surface reaction AlH2(N(CH3)3)(ads) → AlH2(ads) + N(CH3)3(ads) on Ni2Al3(10-11) with Al termination by optB88-vdW//rev-vdW-DF2 (remark: this method puts whole depositions too far uphill) -> reaction energy (each species adsorbed separately) -0.08 eV
4H-polytype SiC(0001) with every topmost Si atom bearing one OH, ordered monolayer of the aminosilane C15H36N2Si (O-H* + R-SiMe2(NMe2) → O-SiMe2R* + HNMe2, R = 11-aminoundecyl), 2.04 molecules/nm², 1 per cell by r2SCAN+rVV10 on rev-vdW-DF2 geometries (remark: not checked against measurements; on the hexagonally stacked one of this polytype's two terraces) -> reaction energy per molecule (from the uncoated surface and the gas, negative if favourable) -1.20 eV
the reaction CH3CH(CH3)OH* → CH3CH(CH2)OH* + H* on Ru(0001) precovered with 1.3 hfac per nm², 1.59 nm² cell, hfac: hexafluoroacetylacetonate by harmonic transition-state theory on rev-vdW-DF2 (remark: this method missed its lab check on clean surfaces' barriers; may be too fast, as any rise to the separated fragments isn't counted) -> log10 of the forward rate constant in s⁻¹ (200 °C) 7.1, log10 of the forward rate constant in s⁻¹ (300 °C) 8.0, log10 of the forward rate constant in s⁻¹ (400 °C) 8.6
MgZnO2 (space group Pmc21), La on Zn's site, an ordered alloy, with the pure elements as reservoirs by HSE06 (remark: a hybrid suits this metal reservoir poorly; not checked against measurements) -> formation energy with Fermi level in mid gap -3.68 eV, most stable charge with Fermi level in mid gap 1 e, formation energy with Fermi level at valence band top (charge +1) -5.62 eV
fcc Ir(111)/H/fcc Ir(111) junction with 3.5 H atoms per nm², written bottom/top, close-packed rows ∥, the two leads aligned with each other by PBEsol + Landauer transport (remark: the same calculation in r2SCAN missed its lab check on sharp joins of pure metals; an idealized interface) -> specific resistance 0.154 fΩ m², mean electron reflection probability 22.6 %, Landauer conductance per area 1.468 ×10¹⁵ S/m²
gaseous SnF2(OH), name: difluoro(hydroxo)tin by G0W0@ωB97X-D3(BJ)//ωB97X-D3(BJ) (remark: not checked against measurements) -> binding energy of occupied level 13 (counted from the highest, with levels of like energy grouped) 18.6 eV, binding energy of occupied level 14 (counted from the highest, with levels of like energy grouped) 31.2 eV, binding energy of occupied level 15 (counted from the highest, with levels of like energy grouped) 35.6 eV
sapphire (Al2O3), La atom occupying an Al lattice site next to a Si atom occupying an Al lattice site, charge 0, spin 1/2, about C1 symmetry, nucleus: Al with 6 O at 1.71 to 2.05 Å, 3.91 Å from the atom with the most spin by HSE06 (remark: this charge is never the stable one; the isotropic part lacks core polarization) -> isotropic ²⁷Al hyperfine coupling a 49.2 MHz, axial ²⁷Al hyperfine coupling b (A∥ = a + 2b) 2.66 MHz
LiF(100), ligand transfer F* + SnCl2 → Cl* + SnFCl, which hands Cl to a top Li atom (originally bonded to 5 F), 1.18 nm² cell by r2SCAN+rVV10 (remark: the product has a lower form) -> length of the new Cl-Li bond in the product 2.31 Å
pristine TiN (100) facet, N atom (in C12H29N3Ta; bonded to 2 C and Ta, and to Ti of the surface) of the adsorbed product of the step Ta(NtBu)(NEt2)3 → Ta(NtBu)(NEt2)2* + NEt2*, adsorbed at an areal density of 0.86/nm² by r2SCAN ΔSCF on r2SCAN+rVV10 geometries (remark: not checked against measurements; the product may have lower forms) -> initial-state part of the N 1s shift (relative to N bonded to 2 C and Ta in gaseous Ta(NtBu)(NEt2)3, after adding the adsorbate-free surface's work function) 0.93 eV
gas-phase dissociative electron attachment e⁻ + Zr(NMe2)3(O2CH) → Zr(NMe2)2(O2CH)⁻ + NMe2 by PBE0-D3(BJ)//ωB97X-D3(BJ) (remark: not checked against measurements) -> thermochemical threshold energy at 0 K 3.51 eV
otherwise clean Si(001)-2×1, strained by +3.0% in its plane, reaction SiH3* → SiH2* + H* (decomposition of an adsorbed fragment; the group's H moves to a surface Si atom that is two bonds from its site) at the two atoms of one dimer (Si-SiH3 and Si-H), 2.51 nm² cell by HSE06-D3(BJ)//r2SCAN+rVV10 (remark: not checked against measurements; a bare dimer is flat rather than buckled in some state; its electronic state is in doubt; on this stretched face a flat dimer may be lower) -> reaction energy 0.52 eV
Ni2Si (space group Pnma), Br interstitial, most stable site, Br takes a site of Si and pushes that atom out, Br next to 9 Ni and 1 Si, host Si/Ni displaced off the lattice sites, Br taken from Br2 gas by r2SCAN (remark: not checked against measurements; the whole cell distorts with the interstitial, so it may depend much on the cell's size; the small cell strains the interstitial, raising its energy) -> solution energy (without zero-point energy) 7.56 eV, solution energy (with zero-point energy) 7.58 eV
decomposition of surface-bound CH3NH2 to surface-bound CH3NH and hydrogen adatom on Pt(111) by rev-vdW-DF2 (remark: this method missed its lab check) -> activation barrier from the adsorbed reactant 1.32 eV, energy of the transition state relative to the gas-phase reactant -0.12 eV
reaction Cu(hfac)2(g) + 21/8 O2(g) → Cu(s) + 5/2 CF4(g) + 7/4 CO2(g) + 23/4 CO(g) + 2 HF(g), hfac: hexafluoroacetylacetonate by optB88-vdW//rev-vdW-DF2 (remark: this method missed its lab check, putting depositions too far uphill) -> electronic reaction energy -7.91 eV, reaction free energy with each gas at 1 bar (200 °C) -14.66 eV, reaction free energy with each gas at 1 bar (300 °C) -15.95 eV, reaction free energy with each gas at 1 bar (400 °C) -17.23 eV
TaC (space group Fm-3m), S interstitial, S on the C site with the host atom pushed off it, p(S2) = 1 bar, assuming no compound formation by r2SCAN+rVV10 on rescaled r2SCAN geometries (remark: not checked against measurements; the small cell strains the interstitial, raising its energy) -> log10 of the solubility in S atoms per host atom (100 °C) -89.3, log10 of the solubility in S atoms per host atom (400 °C) -51.4, log10 of the solubility in S atoms per host atom (800 °C) -33.8
bilayer of GaSe-type Ga2SSe (S-Ga-Ga-Se from the bottom) on GaSe-type Ga2SSe (Se-Ga-Ga-S from the bottom) midway between AbbA BaaB and AbbA CbbC stacking, registry given bottom first, anions in caps by rev-vdW-DF2 (remark: not checked against measurements; sensitive to the choice of valence shells) -> energy relative to AbbA BaaB stacking 13.13 meV per unit cell, interlayer spacing between the facing atomic planes 3.218 Å